Computed values

Calculations on the adsorbed product of the step SiCl4 → SiCl3* + Cl* on bare (111)-oriented aluminum surface (adsorbed at an areal density of 0.91/nm²) with r²SCAN on r²SCAN+rVV10 geometries (remark: the product may have lower forms) yield a work function with the adsorbate present of 5.07 eV.

With r²SCAN on r²SCAN+rVV10 geometries, we obtain for intact adsorbed W(CO)6 on bare (0001)-oriented cobalt surface (adsorbed at an areal density of 1.19/nm²) (remark: at best metastable, as a reacted form is lower) a work function with the adsorbate present of 5.40 eV.

Calculations on reacted GeCl4 (split into Cl2Ge (on Ta) and 2 × Cl (on Ta)) on clean, distorted cubic TaN(100) surface (adsorbed at an areal density of 0.65/nm²) with r²SCAN on r²SCAN+rVV10 geometries (remark: the thin slab distorts; the surface is metastable, as it has a lower form; other products may be lower) yield a work function with the adsorbate present of 4.50 eV.

With r²SCAN on r²SCAN+rVV10 geometries, we obtain for intact adsorbed SiH3(NEt2) on Ru(0001) surface with a 1/4 ML p(2×2) oxygen adlayer in hcp hollow sites (adsorbed at an areal density of 0.99/nm²) (remark: at best metastable, as a reacted form is lower) a work function with the adsorbate present of 4.32 eV.